First-principles data

GaN(0001), with NH2 on three in four of the top Ga atoms and NH3 on the rest, after adsorbing 5.7 HF per nm², 1.05 nm² cell by r2SCAN+rVV10 (remark: from a provisional projection; the polar slab has an unscreened field) => mean ICOHP of the intact back bonds to N before the modification (surface Ga bonded to 1 F of the added atoms) -5.71 eV, mean ICOHP of the intact back bonds to N after the modification (surface Ga bonded to 1 F of the added atoms) -5.84 eV
Mg at an Ti site in a-Ti₄₇N₃₃O₂₀, mean over sites by PBEsol on r2SCAN geometries (remark: not checked against measurements; a learned potential made the glass; sites were chosen for an easy hop of the host's atom) => binding energy to a neighbouring Ti vacancy (positive if they attract) 0.12 eV, activation energy of the vacancy hop relative to Ti's own (barrier difference less binding) -0.78 eV
the first intermediate in the aqueous cleavage of the Ta-O bond of TaO(OH)2-OTaO(OH)2 (a cluster model of Ta2O5) by HF2⁻, no further explicit waters, etchant at 1 mol/L, a path on which the metal first binds the new group; at this point: with the bond whole and a new group other than water on the metal by B3LYP-D4/C-PCM => Ta-O distance (bond to the leaving group) 1.963 Å, Ta-F distance (new bond) 1.954 Å, angle between the new bond and the bond to the leaving group 89 degrees
alpha-quartz silicon dioxide [P3₂21], Re-on-Si substitution, charge +2, spin 1/2, about C2 symmetry, nucleus: O with 1 Si at 1.72 Å and 1 Re at 1.77 Å, 1.77 Å from the atom with the most spin, mean of 2 alike by HSE06 hybrid DFT => principal ¹⁷O hyperfine value (smallest in size) 8.54 MHz, principal ¹⁷O hyperfine value (middle in size) 12.2 MHz, principal ¹⁷O hyperfine value (largest in size) -30.7 MHz, core-polarization part of the isotropic ¹⁷O hyperfine coupling 7.61 MHz
neutral Si–Ge bond hydrolysis in SiH₂(GeH₃)–GeH₃ (SiGe cluster model) in water, 1 further explicit water, in pure water, direct path with no adduct by PBE0-D3(BJ)/SMD//B3LYP-D4 (remark: this method missed its lab check; the change with temperature is unreliable; ωB97M-V's barriers for Ge and SiGe are far above those from measured etch rates) => log10 of the Eyring rate per bond in s⁻¹ (80 °C, in pure water) -9.2, log10 of the Eyring rate per bond in s⁻¹ (160 °C, in pure water) -6.3
4H-silicon carbide, H at an interstitial site complexed with a vanadium-on-Si substitution, on the quasi-cubic site of Si, net spin 1 μB at charge +1 and 2 μB at charge 0 by r2SCAN + one-dimensional multiphonon theory with HSE06 coupling (remark: from an extrapolated curve; other routes probably dominate; such values missed their lab check badly, and real capture can be far faster) => direct multiphonon capture cross-section at 300 K (electron capture at charge +1) 7.9e-20 cm²
α-aluminium oxide, H-Mg pair (Hᵢ–Mg_Al), net spin 1 μB at charge -1 and 0 μB at charge -2, in a metastable form at charge -1 by HSE06 hybrid DFT (remark: one charge is never the lowest (negative U); the pair isn't bound at some charges) => mass-weighted displacement ΔQ between the charge states (-1/-2) 2.58 amu^½ Å, largest displacement of an atom between the charge states (-1/-2) 0.29 Å
SnF4(001), ligand transfer F* + Ga(CH3)3 → CH3* + GaF(CH3)2, which hands CH3 to a top Sn atom (originally bonded to 6 F), 1.65 nm² cell by r2SCAN+rVV10 (remark: not checked against measurements; its electronic state is in doubt) => adsorption energy before reaction (negative if bound) -0.56 eV
substitutional S on the O site near the interface of amorphous HfO₂ on monolayer MoS₂, 5.5 Å into the amorphous HfO2 from interface 2, at a site bonded to 3 Hf by HSE06+D3(BJ) (remark: one site in one model; shallow levels aren't counted; a more oxidized form may be more stable; its depth differs with its charge) => stable charge with the Fermi level at the VBM of monolayer MoS2 4 e, stable charge with the Fermi level at the CBM of monolayer MoS2 0.00 e
the reaction MoH2(Cp)* → MoH(Cp)* + H* on Si-terminated Mo5Si3(110) by rev-vdW-DF2 (remark: this method puts whole depositions too far uphill) => reaction energy (each species adsorbed separately) -0.32 eV
organosilicate glass (SiCOH) with one methyl group to three Si (modelled as Si30C10O55H30), reaction Si-CH3 + CH3OH → Si-OCH3 + CH4 of one molecule with one Si-CH3 bond, at one 1.83 Å bond picked for a low product, with the attacked Si bonded to 3 O and 1 C, and the leaving C to 3 H and 1 Si at angles of 110°, 111° and 112° to the bond, before the molecule comes by r2SCAN+rVV10 (remark: the glass is a bond-switching model) => Bader charge of the attacked Si 3.15 e, Bader charge of the leaving C -0.73 e
clean Mo(110) surface, C atom (bonded to 3 H and C; one of 8 alike) of intact adsorbed Ti(OiPr)4, coverage 0.65 per nm² by RPBE ΔSCF on r2SCAN+rVV10 geometries (remark: not checked against measurements) => core-level C 1s binding-energy shift (relative to C bonded to 3 H and C in gaseous Ti(OiPr)4, after adding the adsorbate-free surface's work function) -0.41 eV
zinc-blende boron nitride, antisite B on the N sublattice, charge 0, spin 1, about Cs symmetry, nucleus: N with 4 B at 1.55 to 1.58 Å, 2.6 Å from the atom with the most spin, mean of 2 alike by DD-PBE0 on HSE06 geometries (remark: the ground state is unsure) => isotropic ¹⁴N hyperfine coupling a 3.90 MHz, axial ¹⁴N hyperfine coupling b (A∥ = a + 2b) 1.49 MHz, quadrupole coupling eQVzz/h of ¹⁴N -0.25 MHz, net spin on the atom (in its Voronoi cell) 0.045 electrons
Si2N2O [Cmc21], B on Si's site next to N on O's site, charge 0, spin 1, about C1 symmetry, nucleus: O with 2 Si at 1.62 to 1.63 Å, 4.86 Å from the atom with the most spin by r2SCAN on HSE06 geometries (remark: in a test radical the isotropic part was over 25% off the all-electron value) => isotropic ¹⁷O hyperfine coupling a -2.61 MHz, axial ¹⁷O hyperfine coupling b (A∥ = a + 2b) -0.51 MHz
bixbyite indium sesquioxide, Zr-Zn pair (Zr_In–Zn_In), charge +1, spin 1/2, on the In site with 6 O at a mean 2.19 Å and the In site with 6 O at a mean 2.19 Å, about C1 symmetry, nucleus: Zr with 6 O at 2.06 to 2.19 Å, part of the defect, 6.17 Å from the atom with the most spin by r2SCAN on HSE06 geometries (remark: the isotropic part is numerically unsure by about 3 MHz; the isotropic part lacks core polarization; in a test radical the isotropic part was over 25% off the all-electron value) => isotropic ⁹¹Zr hyperfine coupling a 0.19 MHz
monoclinic hafnium dioxide, Nb-N pair (Nb_Hf–N_O), charge 0, on the O site with 4 Hf at 2.14 to 2.25 Å by r2SCAN meta-GGA (remark: such values missed their lab check, which had only other elements; the frozen core may make Hf's shifts 10 to 20% too large) => initial-state Hf 4f binding-energy shift from the perfect crystal (mean over 2 atoms 2.7 Å from the defect's centre) -0.16 eV, initial-state Hf 4f binding-energy shift from the perfect crystal (one atom 3.0 Å from the defect's centre) -0.08 eV, initial-state Hf 4f binding-energy shift from the perfect crystal (one atom 4.6 Å from the defect's centre) 0.12 eV